[optB86b-vdW] B2 VRu (space group Pm-3m): electronic density of states near the Fermi level (within about 0.4 eV) = 1.662 states/eV per atom
[r2SCAN-L] Ti3AlC (space group Pm-3m): mean atomic volume = 14.5 Å³/atom
[LDA+U] CdCrF6 (space group R-3), Ag_Cd defect, 1/4 substitution: total spin magnetic moment of the cell = 7 Bohr magnetons, maximum site-projected spin moment = 1.909 Bohr magnetons
[HSE06] VPt3 (space group Pm-3m), Ag substituting for Pt, 1 in 24: substitution energy = 1.12 eV
[PBEsol] InGaSSe (space group Pmn21): harmonic mean of the directional hole effective masses = 0.397 m₀, isotropic shear modulus μ (Hill approximation) = 23.83 GPa, Hill Young's modulus E_H = 58.66 GPa, isotropic Poisson ratio (VRH) = 0.231, longitudinal wave speed c_L in a polycrystal = 3.538 km/s
[EAM (force field)] FeCo3Pd2 (space group P-3m1): lowest ω_opt(Γ) (< 0 if imaginary) = 55.06 cm^-1
[PBEsol] RuNiGaAl (space group Pmmm), Sn substituting for Al, 1 in 8: substitution energy = 1.87 eV
[HSE06] Ti3PN(110) surface (space group Cmcm), 12.1 Å slab: computed band gap E_g = 0.00 eV